Q: What does r²SCAN give for the BaLaTe2 (10-10) surface in R-3m (6.7 Å thin film)?
A: The mean distance to the nearest neighbour is 3.230 Å, the distance between the film's outermost nuclei is 6.657 Å and the shortest distance between two atoms is 3.126 Å.

Task: estimate the PBEsol result for a (001)-cut slab of MoPt2 (t ≈ 12 Å, outermost Pt atoms replaced with Au).
Answer: mean distance to the nearest neighbour 2.723 Å, height between the outermost atoms 11.17 Å and distance from a replaced site to the nearest atom of the rest of the film 2.803 Å

Task: estimate the PBEsol result for the In2Te (100) surface in C2/m (12.9 Å thin film).
Answer: mean distance to the nearest neighbour 2.988 Å, distance between the film's outermost nuclei 11.23 Å and shortest distance between two atoms 2.925 Å

Task: estimate the r²SCAN result for the SrCa2In2Ge (010) surface in Cmcm (5.8 Å thin film).
Answer: mean distance to the nearest neighbour 3.040 Å, distance between the film's outermost nuclei 4.021 Å and shortest distance between two atoms 2.865 Å

Task: estimate the HSE06 result for the Li3AlGa2O6 (010) surface in Cm (4.6 Å thin film).
Answer: mean distance to the nearest neighbour 1.761 Å, distance between the film's outermost nuclei 3.384 Å and shortest distance between two atoms 1.706 Å

Task: estimate the r²SCAN result for the Ti2ZrMoC4 (11-20) surface in R3m (7.8 Å thin film).
Answer: mean distance to the nearest neighbour 2.074 Å, distance between the film's outermost nuclei 6.444 Å and shortest distance between two atoms 1.917 Å

Task: estimate the HSE06 result for the (001) surface of KScTi2O6 in C2/c (8.8 Å film).
Answer: mean distance to the nearest neighbour 1.905 Å, distance between the film's outermost nuclei 7.248 Å and shortest distance between two atoms 1.751 Å

Task: estimate the r²SCAN result for the HfFeIrGa (110) surface in F-43m (4.3 Å thin film).
Answer: mean distance to the nearest neighbour 2.551 Å, distance between the film's outermost nuclei 2.408 Å and shortest distance between two atoms 2.544 Å

Q: What does r²SCAN give for the SrCu2AsSb (100) surface in P4/nmm (8.8 Å thin film)?
A: The mean distance to the nearest neighbour is 2.651 Å, the distance between the film's outermost nuclei is 7.160 Å and the shortest distance between two atoms is 2.481 Å.

Q: What does r²SCAN give for the Au4Sn2Bi3 (010) surface in C2/m (4.2 Å thin film)?
A: The mean distance to the nearest neighbour is 2.776 Å, the distance between the film's outermost nuclei is 3.317 Å and the shortest distance between two atoms is 2.730 Å.

Q: What does r²SCAN+rVV10 give for a two-dimensional structure of TlNbOBr4 in C2 (2L)?
A: The mean distance to the nearest neighbour is 2.438 Å, the height between the outermost atoms is 9.879 Å and the mean spacing of the layers is 6.244 Å.

Q: What does r²SCAN give for the (100) surface of PtAu3 in I4/mmm (8.2 Å film)?
A: The mean distance to the nearest neighbour is 2.800 Å, the distance between the film's outermost nuclei is 6.386 Å and the shortest distance between two atoms is 2.753 Å.

Q: What does r²SCAN give for the corundum-type vanadium trioxide (11-20) surface in R-3c (9.5 Å thin film)?
A: The mean distance to the nearest neighbour is 1.926 Å, the distance between the film's outermost nuclei is 9.047 Å and the shortest distance between two atoms is 1.801 Å.

Task: estimate the r²SCAN result for the NbNi (110) surface in P4/mmm (3.8 Å thin film).
Answer: mean distance to the nearest neighbour 2.433 Å, distance between the film's outermost nuclei 1.892 Å and shortest distance between two atoms 2.360 Å

Q: What does rVV10 give for a sheet of TaSe2 in Cmce (2 layers)?
A: The mean distance to the nearest neighbour is 2.633 Å, the height between the outermost atoms is 9.949 Å and the mean spacing of the layers is 6.562 Å.

Q: What does HSE06 give for the (11-20) surface of KBiSSe in R3m (6.2 Å film)?
A: The mean distance to the nearest neighbour is 2.729 Å, the distance between the film's outermost nuclei is 4.632 Å and the shortest distance between two atoms is 2.425 Å.

Task: estimate the r²SCAN result for the (11-20) surface of Mg4IrRhGe2 in P-6m2 (6.4 Å film).
Answer: mean distance to the nearest neighbour 2.607 Å, distance between the film's outermost nuclei 4.622 Å and shortest distance between two atoms 2.340 Å

Q: What does HSE06 give for the (100) surface of Mg3ZnO4 in P4/nmm (6.0 Å film)?
A: The mean distance to the nearest neighbour is 1.994 Å, the distance between the film's outermost nuclei is 4.588 Å and the shortest distance between two atoms is 1.962 Å.

Q: What does r²SCAN+D3(BJ) give for a two-dimensional structure of ordered LaSe0.5S0.5Te2 in Amm2 (2L)?
A: The mean distance to the nearest neighbour is 2.995 Å, the height between the outermost atoms is 21.68 Å and the mean spacing of the layers is 12.71 Å.

Task: estimate the r²SCAN result for the HfRuFeGa (110) surface in F-43m (4.3 Å thin film).
Answer: mean distance to the nearest neighbour 2.533 Å, distance between the film's outermost nuclei 2.566 Å and shortest distance between two atoms 2.519 Å

Q: What does r²SCAN give for the Hf2CoCuGe2 (11-20) surface in P3m1 (4.1 Å thin film)?
A: The mean distance to the nearest neighbour is 2.533 Å, the distance between the film's outermost nuclei is 2.761 Å and the shortest distance between two atoms is 2.496 Å.

Q: What does r²SCAN give for the MoAl (100) surface in P4/nmm (4.8 Å thin film)?
A: The mean distance to the nearest neighbour is 2.613 Å, the distance between the film's outermost nuclei is 3.412 Å and the shortest distance between two atoms is 2.535 Å.

Q: What does r²SCAN give for the (101) surface of AgSn4 in P4/nbm (4.4 Å film)?
A: The mean distance to the nearest neighbour is 2.835 Å, the distance between the film's outermost nuclei is 2.880 Å and the shortest distance between two atoms is 2.811 Å.

Q: What does PBEsol give for the In2Ga2N3As (010) surface in Cm (3.4 Å thin film)?
A: The mean distance to the nearest neighbour is 1.960 Å, the distance between the film's outermost nuclei is 3.248 Å and the shortest distance between two atoms is 1.834 Å.